First-principles data

| crystal | symmetry | method | result |
|---|---|---|---|
| CrNi2Ir | I-4m2 | DFT (r2SCAN) | total DOS at the Fermi energy calculated with SOC 0.82 per eV per atom; E_coh (SOC) 4.84 eV atom⁻¹ |
| CaCu(CO₃)₂ | P1̄ | hybrid DFT (HSE06) | calculated direct band gap 4.09 eV |
| Pr₃Co₄Sn₁₃ | Pm3̄n | DFT (r2SCAN) | total DOS at the Fermi energy calculated with SOC 0.36 per eV per atom |
| Fr₄NaHg₃F₁₂ | Im3̄m | DFT (r2SCAN) | density of states at the Fermi energy 0.28 per eV per atom |
| V₃PtN | Pmmm | DFT (r2SCAN) | N-site V_zz -1.37 ×10²¹ V/m²; EFG asymmetry (N) 0.73; magnitude of the N quadrupole coupling constant 0.676 MHz; highest nuclear quadrupole resonance frequency of nitrogen 0.630 MHz |
| ScZrNS | R3m | DFT (r2SCAN) | resistivity × MFP, worst axis 83.5 ×10⁻¹⁶ Ω m² |
| Ba₃Se₂S | C2/c | r2SCAN+rVV10 | distance to the convex hull 6 meV/atom; atomization energy per atom 4.93 eV atom⁻¹; ρ_calc 4.77 g/cc |
| Y8Sb3Te4S | R-3m | r2SCAN+rVV10 | volume-normalised absorption cross-section of a small spherical particle in water over 400–700 nm 14 μm²/μm³; volume-normalised absorption cross-section of a small spherical particle in water over 700–1350 nm 16 μm²/μm³ |
| Na₂YbCdSb₂ | Pmc2₁ | r2SCAN+rVV10 | DOS-weighted average of E − E_VBM over occupied Sb 5s states -9.77 eV; electron occupation of the 5p subshell per antimony atom 4.3; DOS-weighted average of E − E_VBM over occupied Sb 5p states -2.72 eV |
| Rb₂HgNpCl₆ | R3̄ | hybrid DFT (HSE06) | calculated E_gap 2.14 eV |
| RbBa₂AcF₈ | I4̄m2 | DFT (r2SCAN) | m* of holes parallel to the (001) plane 12 mₑ; effective mass of holes in the c direction 26 mₑ |
| C₂₉H₂₀CoN₂O₃P | C2 | r2SCAN+rVV10 | electron occupation of the 2p subshell per nitrogen atom 3.6; DOS-weighted average of E − E_VBM over occupied N 2p states -2.07 eV; electron occupation of the 1s subshell per hydrogen atom 0.7; DOS-weighted average of E − E_VBM over occupied H 1s states -5.53 eV; electron occupation of the 3d subshell per cobalt atom 7.7; DOS-weighted average of E − E_VBM over occupied Co 3d states -1.98 eV |